Compound & System & Method & Remark & In 1s binding energy shift in the initial-state approximation, relative to the In mean in the pristine film [eV] & Initial-state In 1s core-level shift (CLS) from the same atom's binding energy in the pristine structure [eV] \\
\hline
amorphous In-Ga oxide (In:Ga = 1:2) & In atom (bonded to 6 O; 2.64 Å from the defect) at interstitial H (charge -1; as a hydroxyl; nearest metals In at 2.5 Å, In at 2.5 Å, Ga at 2.5 Å, Ga at 2.6 Å and In at 2.6 Å) & r²SCAN & not checked against measurements; a learned potential made the glass; metals trap two of the electrons, and in HSE06 such forms are almost never as stable as charge +1; without the cell's charged background, about 0.2 eV higher per unit of positive charge; with the core hole its sign may differ & -0.51 & 0.08 \\
amorphous multicomponent oxide with In, Ga and Zn cations in a mole ratio of 2:1:2 & In atom (bonded to 5 O; 3.87 Å from the defect) at an O vacancy holding one H (charge -1; as H on metal; the missing O was bonded to 1 Ga and 3 Zn; nearest metals Zn at 1.7 Å, Ga at 2.1 Å, Zn at 2.5 Å, Zn at 2.8 Å and In at 2.8 Å) & r²SCAN & not checked against measurements; a learned potential made the glass; it may ionize in a larger cell; metals trap two of the electrons, and in HSE06 such forms are almost never as stable as charge +1; without the cell's charged background, about 0.2 eV higher per unit of positive charge; with the core hole its sign may differ & -0.15 & -0.12 \\
amorphous indium zinc oxide with an atomic In:Zn ratio of 1:2 & In atom (neighbours O at 2.02, 2.06, 2.11, 2.25 and 2.27 Å; nearest metal Zn at 3.14 Å; 2.31 Å from the defect) at an O vacancy (charge +2; the missing O was bonded to 2 In and 2 Zn; nearest metals Zn at 1.7 Å, In at 2.2 Å, In at 2.3 Å, Zn at 2.9 Å and Zn at 3.2 Å) & r²SCAN & not checked against measurements; a learned potential made the glass; without the cell's charged background, about 0.2 eV higher per unit of positive charge; with the core hole its sign may differ & -0.06 & 0.29 \\
amorphous In-Ga oxide (In:Ga = 1:1) & In atom (bonded to 6 O; to 7 O without the defect; 2.21 Å from the defect) at an O vacancy (charge 0; the missing O was bonded to 2 In and 2 Ga; nearest metals Ga at 1.3 Å, In at 1.9 Å, In at 2.2 Å, Ga at 2.6 Å and Ga at 3.6 Å) & r²SCAN & not checked against measurements; a learned potential made the glass; with the core hole its sign may differ & 0.04 & 0.25 \\
amorphous multicomponent oxide with In, Ga and Zn cations in a mole ratio of 5:1:6 & In atom (with a share of the trapped electrons; neighbours O at 2.14, 2.19, 2.23 and 2.35 Å; nearest metal Zn at 2.53 Å; 2.51 Å from the defect) at interstitial H (charge -1; as a hydroxyl; nearest metals Zn at 2.3 Å, Zn at 2.4 Å, Zn at 2.5 Å, In at 2.5 Å and Zn at 2.8 Å) & r²SCAN & not checked against measurements; a learned potential made the glass; it may ionize in a larger cell; metals trap two of the electrons, and in HSE06 such forms are almost never as stable as charge +1; without the cell's charged background, about 0.2 eV higher per unit of positive charge; with the core hole its sign may differ & 0.22 & 0.32 \\
amorphous multicomponent oxide with In, Ga and Zn cations in a mole ratio of 3:1:1 & In atom (bonded to 6 O; 2.56 Å from the defect) at interstitial H (charge +1; as a hydroxyl; nearest metals In at 2.4 Å, Zn at 2.6 Å, In at 2.6 Å, In at 2.9 Å and Ga at 3.0 Å) & r²SCAN & not checked against measurements; a learned potential made the glass; without the cell's charged background, about 0.2 eV higher per unit of positive charge; with the core hole its sign may differ & -0.04 & 0.15 \\
amorphous indium gallium oxide with an atomic In:Ga ratio of 1:5 & In atom (bonded to 4 O; to 5 O without the defect; 2.22 Å from the defect) at an O vacancy holding one H (charge +1; as H on metal; the missing O was bonded to 1 In and 2 Ga; nearest metals Ga at 1.7 Å, In at 2.2 Å, Ga at 2.8 Å, Ga at 3.0 Å and Ga at 3.3 Å) & r²SCAN & not checked against measurements; a learned potential made the glass; includes a lasting rearrangement of the glass; without the cell's charged background, about 0.2 eV higher per unit of positive charge; with the core hole its sign may differ & 0.49 & 0.24 \\
amorphous InGaZnO₄ (a-InGaZnO₄) & In atom (bonded to 5 O; 3.97 Å from the defect) at an O vacancy (charge +2; the missing O was bonded to 1 In and 2 Zn; nearest metals Zn at 2.0 Å, In at 2.2 Å, Zn at 2.4 Å, Ga at 2.7 Å and Ga at 2.7 Å) & r²SCAN & not checked against measurements; a learned potential made the glass; without the cell's charged background, about 0.2 eV higher per unit of positive charge; with the core hole its sign may differ & 0.23 & 0.15 \\
amorphous In-Zn oxide (In:Zn = 5:1) & In atom (bonded to 5 O; 3.41 Å from the defect) at interstitial H (charge -1; as a hydroxyl; nearest metals Zn at 2.4 Å, Zn at 2.4 Å, Zn at 2.5 Å, In at 2.5 Å and In at 3.1 Å) & r²SCAN & not checked against measurements; a learned potential made the glass; metals trap two of the electrons, and in HSE06 such forms are almost never as stable as charge +1; includes a lasting rearrangement of the glass; without the cell's charged background, about 0.2 eV higher per unit of positive charge; with the core hole its sign may differ & -0.38 & -0.39 \\
amorphous multicomponent oxide with In, Ga and Zn cations in a mole ratio of 4:1:1 & In atom (bonded to 6 O; 3.89 Å from the defect) at an O vacancy (charge 0; the missing O was bonded to 2 In, 1 Ga and 1 Zn; nearest metals Zn at 1.7 Å, Ga at 1.7 Å, In at 2.4 Å, In at 2.4 Å and Ga at 3.3 Å) & r²SCAN & not checked against measurements; a learned potential made the glass; with the core hole its sign may differ & -0.18 & -0.02 \\
amorphous multicomponent oxide with In, Ga and Zn cations in a mole ratio of 1:4:1 & In atom (bonded to 6 O; 3.40 Å from the defect) at interstitial H (charge +1; as a hydroxyl; nearest metals Ga at 2.4 Å, Zn at 2.5 Å, Ga at 3.1 Å, Ga at 3.2 Å and Ga at 3.3 Å) & r²SCAN & not checked against measurements; a learned potential made the glass; includes a lasting rearrangement of the glass; without the cell's charged background, about 0.2 eV higher per unit of positive charge; with the core hole its sign may differ & 0.13 & 0.18 \\
amorphous In2O3 & In atom (bonded to 6 O; 3.09 Å from the defect) at interstitial H (charge -1; as a hydroxyl; nearest metals In at 2.3 Å, In at 2.7 Å, In at 2.7 Å, In at 2.8 Å and In at 3.1 Å) & r²SCAN & not checked against measurements; a learned potential made the glass; it may ionize in a larger cell; metals trap two of the electrons, and in HSE06 such forms are almost never as stable as charge +1; includes a lasting rearrangement of the glass; without the cell's charged background, about 0.2 eV higher per unit of positive charge; with the core hole its sign may differ & 0.04 & -0.08 \\
amorphous multicomponent oxide with In, Ga and Zn cations in a mole ratio of 2:1:3 & In atom (bonded to 6 O; 3.91 Å from the defect) at an O vacancy holding two H (charge +2; as one H on metal and a hydroxyl; the missing O was bonded to 2 In and 2 Zn; nearest metals In at 2.1 Å, In at 2.2 Å, Zn at 2.6 Å, Zn at 3.1 Å and Zn at 3.2 Å) & r²SCAN & not checked against measurements; a learned potential made the glass; without the cell's charged background, about 0.2 eV higher per unit of positive charge; with the core hole its sign may differ & 0.38 & 0.08 \\
amorphous indium zinc oxide with an atomic In:Zn ratio of 1:1 & In atom (bonded to 6 O; 3.64 Å from the defect) at an O vacancy holding two H (charge +2; as one H on metal and a hydroxyl; the missing O was bonded to 2 In and 2 Zn; nearest metals Zn at 1.9 Å, In at 2.1 Å, Zn at 2.6 Å, In at 3.0 Å and In at 3.6 Å) & r²SCAN & not checked against measurements; a learned potential made the glass; without the cell's charged background, about 0.2 eV higher per unit of positive charge; with the core hole its sign may differ & -0.09 & -0.06 \\
amorphous indium gallium oxide with an atomic In:Ga ratio of 3:1 & In atom (bonded to 5 O; to 6 O without the defect; 2.58 Å from the defect) at an O vacancy (charge 0; the missing O was bonded to 4 In; nearest metals In at 1.8 Å, In at 2.0 Å, In at 2.4 Å, In at 2.6 Å and In at 3.3 Å) & r²SCAN & not checked against measurements; a learned potential made the glass; it may ionize in a larger cell; with the core hole its sign may differ & 0.25 & 0.37 \\
amorphous multicomponent oxide with In, Ga and Zn cations in a mole ratio of 3:2:1 & In atom (bonded to 6 O; 2.63 Å from the defect) at interstitial H (charge +1; as a hydroxyl; nearest metals Ga at 2.4 Å, In at 2.6 Å, Ga at 2.7 Å, Ga at 3.1 Å and Ga at 3.2 Å) & r²SCAN & not checked against measurements; a learned potential made the glass; includes a lasting rearrangement of the glass; without the cell's charged background, about 0.2 eV higher per unit of positive charge; with the core hole its sign may differ & -0.02 & -0.10 \\